Task: estimate the LDA result for B4PAsSb2 (space group I-42m) (under biaxial strain of +3% in the (001) plane, other dimensions fixed).
Answer: energy relative to the unstrained cell 24.44 meV/atom and mean in-plane stress, positive in tension 8.303 GPa

Q: What does PBEsol give for CsKMg2P2 (space group P4mm)?
A: The calculated band gap is 1.51 eV.

Task: estimate the PBEsol result for Mg4ZnS2Se3 (space group Imm2) (-1.5% isotropic strain within the (001) plane).
Answer: energy relative to the unstrained cell 1.740 meV/atom and mean in-plane stress, positive in tension -0.792 GPa

Task: estimate the PET-OMat-S (machine-learned potential) result for NaKZnS2 (space group P3m1).
Answer: lowest optical phonon at the zone centre (negative if imaginary) -116.7 cm⁻¹

Q: What does PBEsol give for Nb2Mo4IrPt (space group Pm)?
A: The formation energy is -0.22 eV/atom.

Measurements on unstrained TeO2 (P41212) find a refractive index of 2.35.
Q: What does HSE06+BSE give for TeO2 (space group Fdd2) (+2% isotropic strain within the (001) plane)?
A: The binding energy of the lowest direct exciton is 0.483 eV, the energy of the lowest bright exciton is 4.428 eV and the refractive index at 589 nm with excitons is 2.352.

Task: estimate the LDA result for AuZn (space group P213) (remark: doubtful: the k-mesh, or the interpolation on it, may be too coarse).
Answer: density of states within about 0.2 eV of the Fermi level 0.229 states/eV per atom

Task: estimate the WC result for Be2SnGeAs4 (space group I-4) (-1% biaxial strain in the (001) plane).
Answer: energy relative to the unstrained cell 1.772 meV/atom and mean in-plane stress, positive in tension -1.323 GPa

Task: estimate the AM05 result for WMo5 (space group P-3m1).
Answer: density of states within about 0.2 eV of the Fermi level 0.592 states/eV per atom

Task: estimate the HSE06 result for ZnRh2NiC (space group P4/mmm) (remark: without LO-TO splitting).
Answer: highest zone-center phonon frequency 522 cm-1

Task: estimate the LDA result for Ta2NbAu (space group P4/mmm).
Answer: volume 17.0 Å³/atom

Task: estimate the HSE06 result for YCo (space group Cmcm) (using the YGe cell parameters).
Answer: density of states within about 0.2 eV of the Fermi level 0.787 states/eV per atom, spin polarisation near the Fermi level -36.62 % and largest spin moment on one atom 1.981 μB

Task: estimate the r2SCAN result for BaCa2P2 (space group P-3m1) (+3% uniaxial deformation along [11-20]) (remark: without LO-TO splitting).
Answer: highest zone-center phonon frequency 244 cm-1

Q: What does SevenNet-0 (machine-learned potential) give for CsMgAgO2 (space group Cmme) (remark: without LO-TO splitting)?
A: The highest zone-center phonon frequency is 498 cm-1.

Task: estimate the rVV10 result for Si3C2Ge (space group I-4m2).
Answer: calculated band gap 0.00 eV

Q: What does PET-OMat-S (machine-learned potential) give for MgCd2Hg2S5 (space group R3m)?
A: The shear modulus (Hill average) is 17.14 GPa, the Young's modulus (Hill average) is 46.32 GPa, the elastic constant C11 is 81.20 GPa, the elastic constant C12 is 40.53 GPa, the elastic constant C13 is 35.22 GPa and the elastic constant C33 is 84.19 GPa.

Task: estimate the HISS result for Rh3PtGa2 (space group P2/m).
Answer: lowest optical phonon at the zone centre (negative if imaginary) 71.68 cm⁻¹

Task: estimate the HSE06 result for MgZrIrIn (space group F-43m) (+3% strain along the [110] axis, no transverse cell relaxation).
Answer: calculated smallest direct gap 1.732 eV

Q: What does PBEsol give for TaWMo3 (space group I4mm)?
A: The bulk modulus is 276 GPa.

Task: estimate the PBEsol result for AgTaCl6 (space group R-3).
Answer: volume 24.1 Å³/atom

Task: estimate the PBEsol result for CaNbNO2 (space group P4mm) (remark: doubtful).
Answer: mean electron effective mass 0.60 m_e

Task: estimate the PBEsol result for Ac4N2SeO2 (space group C2/m).
Answer: mean distance from O to its 5 nearest neighbours 2.792 Å and mean distance from Se to its 5 nearest neighbours 3.093 Å

Task: estimate the HSE06 result for ZrAgGe2 (space group P4/nmm) (remark: without LO-TO splitting).
Answer: highest zone-center phonon frequency 223 cm-1

Task: estimate the r²SCAN+rVV10+SOC result for Ga3AlN2P2 (space group Amm2).
Answer: formation energy -0.49 eV/atom